Calculated properties

α-Al2O3 (R-3c), vacancy of Al next to interstitial H, charge -1, spin 1/2, about C1 symmetry, nucleus: O with 4 Al at 1.86 to 2.08 Å, 2.29 Å from the atom with the most spin by DD-PBE0 on HSE06 geometries → isotropic ¹⁷O HFCC -36.9 MHz, axial component of the ¹⁷O hyperfine tensor, (A∥ − A_iso)/2 -23.1 MHz, ¹⁷O quadrupole coupling constant 3.36 MHz, ∫(ρ↑ − ρ↓) dV over the atom's Voronoi cell 0.131 electrons
monoclinic HfO2, Y substitutional on Hf, charge 0, spin 1/2, about C1 symmetry, nucleus: O with 3 Hf at 2.05 to 2.16 Å, 2.62 Å from the atom with the most spin by DD-PBE0 on HSE06 geometries (remark: a lower, rearranged state exists) → isotropic ¹⁷O HFCC -14.5 MHz, axial component of the ¹⁷O hyperfine tensor, (A∥ − A_iso)/2 -15.6 MHz, ¹⁷O quadrupole coupling constant -1.40 MHz, ∫(ρ↑ − ρ↓) dV over the atom's Voronoi cell 0.092 electrons